Computed values

MACE-MPA-0 (machine-learned potential) gives KLaZr2O6 (P4/mmm, no. 123) a shear modulus (Hill average) of 79.35 GPa, a Young's modulus (Hill average) of 205.0 GPa, an elastic constant C11 of 291.8 GPa, an elastic constant C12 of 82.65 GPa, an elastic constant C13 of 99.60 GPa and an elastic constant C33 of 334.2 GPa.

GFN1-xTB (tight binding) predicts that wurtzite SiGe has a shear modulus (Hill average) of 37.49 GPa, a Young's modulus (Hill average) of 96.56 GPa, an energy relative to the P-6m2 structure of 13.42 meV/atom, a Poisson's ratio (Hill average) of 0.288 and a Vickers hardness (empirical estimate) of 5.661 GPa.

PET-OMat-S (machine-learned potential) predicts that Co6Ag (P-3m1, no. 164) has a shear modulus (Hill average) of 68.11 GPa, a Young's modulus (Hill average) of 179.8 GPa, an elastic constant C11 of 289.0 GPa, an elastic constant C12 of 138.1 GPa, an elastic constant C13 of 90.95 GPa and an elastic constant C33 of 283.6 GPa.

DFT-LDA gives NaCl-type tin monosulfide a shear modulus (Hill average) of 36.26 GPa, a Young's modulus (Hill average) of 91.82 GPa, an elastic constant C11 of 168.7 GPa, an elastic constant C12 of 13.80 GPa, an elastic constant C44 of 20.61 GPa and a Poisson's ratio (Hill average) of 0.266. As measured, SnS (Pnma) has a shear modulus of 14.5 GPa (ultrasonic pulse echo), a Young's modulus of 39.6 GPa (ultrasonic pulse echo) and a Poisson's ratio of 0.37 (ultrasonic pulse echo).

MACE-MPA-0 (machine-learned potential) predicts that Pd3Hg (Pm-3m, no. 221) has a shear modulus (Hill average) of 35.26 GPa, a Young's modulus (Hill average) of 96.48 GPa, an elastic constant C11 of 147.4 GPa, an elastic constant C12 of 109.4 GPa, an elastic constant C44 of 53.26 GPa and a Poisson's ratio (Hill average) of 0.368.

PET-OMat-S (machine-learned potential) predicts that lanthanum monoxide (LaO) (Fm-3m, no. 225) (lattice parameters set to SmO values) has a shear modulus (Hill average) of 45.01 GPa, a Young's modulus (Hill average) of 124.9 GPa, an elastic constant C11 of 385.5 GPa, an elastic constant C12 of 83.11 GPa and an elastic constant C44 of 13.60 GPa.

SevenNet-l3i5 (machine-learned potential) predicts that SnH2 (I4/mmm, no. 139) (remark: doubtful) has a shear modulus (Hill average) of 8.31 GPa, a Young's modulus (Hill average) of 23.77 GPa, a Poisson's ratio (Hill average) of 0.431, a longitudinal speed of sound in a polycrystal of 3.658 km/s, a transverse speed of sound in a polycrystal of 1.277 km/s and an elastic Debye temperature of 183.3 K.

PET-MAD-S 1.6 (machine-learned potential) predicts that HgSe2 (Pa-3, no. 205) has a shear modulus (Hill average) of 9.75 GPa, a Young's modulus (Hill average) of 27.34 GPa, an elastic constant C11 of 53.22 GPa, an elastic constant C12 of 43.37 GPa and an elastic constant C44 of 15.36 GPa.